Calculated properties

Q: What does MACE-MPA-0 (machine-learned potential) give for BeAg2SnO4 (I-4, No. 82)?
A: The bulk modulus is 93 GPa.

Task: estimate the PET-OMAD-S+D3(BJ) (machine-learned potential) result for InGa5Te3Se3 (Cm).
Answer: bulk modulus 31 GPa

Q: What does MACE-MPA-0 (machine-learned potential) give for KGaH2 (Cmcm)?
A: The bulk modulus is 19 GPa.

Q: What does DFT-PBEsol give for ScRu2P2 (I4/mmm, No. 139)?
A: The bulk modulus is 203 GPa.

Task: estimate the DFT-PBEsol result for MgCd3Hg2Te6 (P3m1, No. 156).
Answer: bulk modulus 40 GPa

Q: What does DFT-PBEsol give for SrAuSi (P-6m2, No. 187)?
A: The bulk modulus is 68 GPa.

Task: estimate the DFT-PBEsol result for In4AlPAs4 (I-4m2, No. 119).
Answer: bulk modulus 60 GPa

Q: What does MACE-MPA-0 (machine-learned potential) give for LiAg5In2Al4Se12 (I-4, No. 82)?
A: The bulk modulus is 44 GPa.

Q: What does PET-OMat-S+D3(BJ) (machine-learned potential) give for Y3H3I2ClBr3 (Cm, No. 8)?
A: The bulk modulus is 29 GPa.

Task: estimate the HISS result for SrCaAuAg (F-43m, No. 216).
Answer: bulk modulus 35 GPa

Task: estimate the hybrid DFT (HSE06) result for MgHfSb (P4/nmm, No. 129).
Answer: bulk modulus 79 GPa

Q: What does hybrid DFT (HSE06) give for LaScNi4In2 (P-6m2, No. 187)?
A: The bulk modulus is 92 GPa.